First-principles data

K3Sc(PO4)2 [P-3]; DFT (r2SCAN); elastic modulus c11: 160 GPa; elastic modulus c12: 52.0 GPa; elastic modulus c13: 39.6 GPa; elastic modulus c33: 68.0 GPa; elastic modulus c44: 23.8 GPa; elastic modulus c14: 0.6 GPa
C10H14F6N2O4V2 [P-1]; r2SCAN+rVV10; occupation n_2p per N atom: 2.9; occupied N 2p band center relative to the valence band maximum: -7.64 eV; occupation n_1s per H atom: 0.5; occupied H 1s band center relative to the valence band maximum: -7.99 eV; occupation n_3d per V atom: 3.0; occupied V 3d band center relative to the valence band maximum: -3.61 eV
K3Na2PuO6 [C2/m]; DFT (r2SCAN); NV (300 K): 4e+20 per cm³; valence-band separation Ev1 − Ev2 within the VBM spin channel: 0.00 eV; magnitude of the VBM offset between spin channels: 0.07 eV
Be2ICl3 [Cm]; r2SCAN+rVV10 shifted to the HSE06 gap; refractive index n (λ → ∞): 1.74; ion-clamped dielectric constant: 3.02; refractive index n (λ = 589 nm): 1.76; zero-frequency electronic birefringence Δn(0): 0.075; optical birefringence at 589 nm: 0.081; Abbe no.: 43
La2YZnO [P4/mmm]; DFT (r2SCAN); occupation n_5d per La atom: 2.3; lanthanum 5d band centre (filled states only, Fermi level at zero): -1.42 eV; occupation n_4f per La atom: 0.1; lanthanum 4f band centre (filled states only, Fermi level at zero): -2.15 eV; occupation n_4d per Y atom: 1.9; yttrium 4d band centre (filled states only, Fermi level at zero): -1.56 eV
FeSb2O6 [P4_2/mnm]; hybrid DFT (HSE06); electron effective mass along the lightest direction: 0.27 m_e; me* (heaviest direction): 0.31 m_e; electron effective mass mn* (density of states): 0.29 m_e; effective DOS Nc (T = 300 K): 3.9e+18 per cm³; hole effective mass mp*: 8.5 m_e; smallest eigenvalue of the hole effective mass tensor: 4.2 m_e
β-Ga2O3 [C2/m]; DFT (r2SCAN); elastic modulus c11: 245 GPa; elastic modulus c12: 126 GPa; elastic modulus c13: 138 GPa; elastic modulus c22: 354 GPa; elastic modulus c23: 83.9 GPa; elastic modulus c33: 356 GPa
RbPuI4 [C2/m]; r2SCAN+rVV10; spontaneous magnetization: 0.21 T